Calculated properties

HSE06 on r2SCAN+rVV10 geometries gives Cd-substituted Pbca ZrO₂ (antipolar orthorhombic), Cd/(all cations) = 6.25%, compensating O vacancy site fraction = 3.12% (stress-free, one quasi-random Zr30Cd2O62 cell) (remark: not checked against measurements) a calculated band gap Eg (counting any defect levels) of 4.72 eV.

HSE06 on r2SCAN+rVV10 geometries gives oxygen-deficient, lanthanum-doped ZrO₂ in the polar Pca21 structure (compensating vacancies on 1.56% of O sites, dopants on 6.25% of cation sites and filling adjacent cation layers one by one along the c axis) (stress-free, Zr30La2O63 cell, uniform polarization reversal through the tetragonal structure) a calculated band gap Eg (at the transition state) of 5.05 eV.

HSE06 on r2SCAN+rVV10 geometries predicts that N-substituted rutile TiO₂ with interstitial hydrogen (8-f.u. supercell, 1 N_O, 1 H_i) (lowest arrangement found, stress-free, space group Cm) (remark: not checked against measurements) has a calculated band gap Eg of 3.54 eV.

HSE06 on r2SCAN+rVV10 geometries gives vacancy-compensated Sc-doped Pca2₁ HfO₂, Sc on 6.25% of cation sites and vacancies on 1.56% of O sites ((001) film at +3% biaxial strain, one quasi-random Hf30Sc2O63 cell) (remark: not checked against measurements) a calculated band gap Eg (counting any defect levels) of 5.10 eV.

HSE06 on r2SCAN+rVV10 geometries predicts that an anatase cell of 8 TiO₂ units in which antimony replaces 1 of the titanium atoms and nitrogen replaces 1 of the oxygen atoms (lowest arrangement found, stress-free, space group Cm) (remark: not checked against measurements) has a calculated band gap Eg of 2.84 eV.

r2SCAN+rVV10 gives Al-substituted Pbca ZrO₂ (antipolar orthorhombic), Al/(all cations) = 18.8%, compensating O vacancy site fraction = 4.69% (stress-free, one quasi-random Zr26Al6O61 cell) (remark: not checked against measurements) a calculated band gap Eg (counting any defect levels) of 4.02 eV.

r²SCAN predicts that rs-GaN with 16.7 cation% Zn and 16.7 cation% Ti (stress-free, one quasi-random Ga32Zn8Ti8N48 cell) (remark: the same calculation in HSE06 missed its lab check) has a calculated band gap Eg (counting any defect levels) of 1.36 eV.

HSE06 on r2SCAN+rVV10 geometries gives Mg-doped m-HfO₂ (P21/c), 3.12 cat% Mg, with 1.56% compensating O vacancies (clamped to the polar phase's (111) plane at -2% biaxial strain, in its own lowest orientation, one quasi-random Hf31MgO63 cell) (remark: not checked against measurements; the monoclinic phase is strongly distorted) a calculated band gap Eg (counting any defect levels) of 5.65 eV.

r²SCAN predicts that P42/nmc tetragonal ZrO₂, Sm on 6.25% of cation sites, compensating O vacancies on 1.56% of O sites (stress-free, one quasi-random Zr30Sm2O63 cell) (remark: not checked against measurements; 4f levels left out) has a calculated band gap Eg (counting any defect levels) of 4.53 eV.

LDA gives the perovskite modification of SrTiO₃ ((111) film clamped to the lattice of SrRuO3, space group C2/c) (remark: not checked against measurements; its symmetry isn't settled) a calculated band gap Eg of 1.98 eV.

HSE06 on r2SCAN+rVV10 geometries gives tetragonal (P42/nmc) ZrO₂ with uncompensated O vacancies on 3.12% of the O sites (clamped to the polar phase's (111) plane at 0% biaxial strain, in its own lowest orientation, Zr32O62 cell) (remark: not checked against measurements) a calculated band gap Eg (counting any defect levels) of 1.91 eV.

r²SCAN gives Sc-doped layered hexagonal GaN (25% of cation sites, layers held flat) (clamped to the wurtzite phase's (0001) plane at -3% biaxial strain, one quasi-random Ga36Sc12N48 cell) (remark: the same calculation in HSE06 missed its lab check) a calculated band gap Eg (counting any defect levels) of 2.24 eV.

PBEsol gives antipolar orthorhombic (Pbca) HfO2 with Zr on 50% of the cation sites, with the dopants filling adjacent cation planes in turn, normal to the polar phase's a axis (stress-free, Hf16Zr16O64 cell) a calculated band gap Eg (counting any defect levels) of 3.94 eV.

HSE06 on r2SCAN+rVV10 geometries predicts that polar orthorhombic ZrO₂ with both Ge substitution (6.25% of cation sites) and uncompensated O-site vacancies (1.56% of O sites) (stress-free, one quasi-random Zr30Ge2O63 cell, uniform polarization reversal with oxygen crossing the cation planes, through Pbcm) has a calculated band gap Eg (at the transition state) of 3.88 eV.

PBEsol gives the antipolar Pbca phase of ZrO₂ with Sc and Nb substituted on 12.5% and 12.5% of the cation sites, respectively (stress-free, one quasi-random Zr24Sc4Nb4O64 cell) (remark: not checked against measurements) a calculated band gap Eg (counting any defect levels) of 3.04 eV.

HSE06 on r2SCAN+rVV10 geometries predicts that defective CaTiO₃ (perovskite, 8 f.u. cell, 1 Ti vacancy + 2 O vacancies) (lowest arrangement found, stress-free, space group P1) (remark: not checked against measurements) has a calculated band gap Eg of 3.69 eV.

HSE06 on r2SCAN+rVV10 geometries gives GaN (wurtzite), Zn content 16.7% and Hf content 16.7% of cation sites ((0001) film at +2% biaxial strain, one quasi-random Ga32Zn8Hf8N48 cell) (remark: this method missed its lab check) a calculated band gap Eg (counting any defect levels) of 2.50 eV.

r²SCAN predicts that nitrogen-doped polar orthorhombic HfO₂ (space group Pca2_1), N on 3.12% of anion sites, compensating V_O on 1.56% of O sites (stress-free, Hf32O61N2 cell) (remark: not checked against measurements) has a calculated band gap Eg (counting any defect levels) of 3.88 eV.

HSE06 on r2SCAN+rVV10 geometries predicts that Sc-substituted Pbca Hf₀.₅Zr₀.₅O₂ (antipolar orthorhombic), Sc/(all cations) = 6.25%, compensating O vacancy site fraction = 1.56% (clamped to the polar phase's (001) plane at 0% biaxial strain, in its own lowest orientation, one quasi-random Hf15Zr15Sc2O63 cell) (remark: not checked against measurements) has a calculated band gap Eg (counting any defect levels) of 5.12 eV.

HSE06 predicts that yttrium and tantalum co-doped tetragonal-phase Hf₀.₅Zr₀.₅O₂ (P42/nmc), at 6.25% and 6.25% of cation sites, respectively (stress-free, one quasi-random Hf14Zr14Y2Ta2O64 cell) (remark: not checked against measurements; the tetragonal cell is distorted, and is tetragonal only on average) has a calculated band gap Eg (counting any defect levels) of 5.70 eV.

HSE06 gives polar orthorhombic HfO₂ with both Si substitution (3.12% of cation sites) and uncompensated O-site vacancies (3.12% of O sites) (stress-free, one quasi-random Hf31SiO62 cell) (remark: not checked against measurements) a calculated band gap Eg (counting any defect levels) of 2.09 eV.

HSE06 on r2SCAN+rVV10 geometries predicts that vacancy-compensated Ga-doped Pca2₁ Hf₀.₅Zr₀.₅O₂, Ga on 6.25% of cation sites and vacancies on 1.56% of O sites ((001) film at +1% biaxial strain, one quasi-random Hf15Zr15Ga2O63 cell, uniform polarization reversal with oxygen crossing the cation planes, through Pbcm) has a calculated band gap Eg (at the transition state) of 4.79 eV.

HSE06 on r2SCAN+rVV10 geometries gives vacancy-compensated Mn-doped Pca2₁ ZrO₂, Mn on 3.12% of cation sites and vacancies on 1.56% of O sites (stress-free, one quasi-random Zr31MnO63 cell, uniform polarization reversal through the tetragonal structure) a calculated band gap Eg (at the transition state) of 3.89 eV.

r2SCAN+rVV10 predicts that perovskite (SrTiO₃)_4 containing 1 substitutional Ba at Sr positions ((111) film at 0% biaxial strain, space group Pm) (remark: not checked against measurements; for one orientation of the dopants) has a calculated band gap Eg of 2.40 eV.